First-principles data

With DFT (PBEsol), we obtain for weberite-type Ag2Te2O7 (-0.75% biaxial strain in the (001) plane) a total energy per atom referenced to zero strain of 0.999 meV/atom and a direction-averaged in-plane stress σip (positive for tension) of -1.528 GPa.
With DFT (PBEsol), we obtain for Nb10Mo in C2/m (remark: without LO-TO splitting) a highest Γ-point phonon frequency of 223 cm-1.
With DFT-LDA, we obtain for BePb3S4 in P-43m a ΔHf of -0.42 eV atom⁻¹.
With GFN1-xTB (tight binding), we obtain for brookite titanium(IV) oxide (+1.5% uniaxial strain along [100], other dimensions held) a calculated band gap of 2.07 eV. As measured, unstrained TiO2 (brookite, Pbca) has a band gap of 3.1 eV.
With PET-OMAD-S+D3(BJ) (machine-learned potential), we obtain for Y2S2Se in Immm (on the lattice of Bi2S2Se) a Voigt–Reuss–Hill shear modulus of 25.95 GPa, a Hill Young's modulus EH of 63.41 GPa, a Poisson's ratio from the Hill-averaged bulk and shear moduli of 0.222, a speed of sound (longitudinal, polycrystalline) of 4.333 km s⁻¹, a polycrystalline shear wave velocity of 2.591 km s⁻¹ and a ΘD (elastic) of 282.6 K.
Calculations on CrNi2Te4 in C2/m with MACE-MPA-0 (machine-learned potential) yield a B0 of 57 GPa.
With HSE06+D3, we obtain for neon (Ne) in Fm-3m (remark: doubtful: two programs disagree under rVV10) a harmonic average of the effective mass of holes over crystal directions of 5.896 m_0.
With PET-OMat-S (machine-learned potential), we obtain for SnNi4S4 in I-42m a cell volume per atom of 16.8 A^3/atom.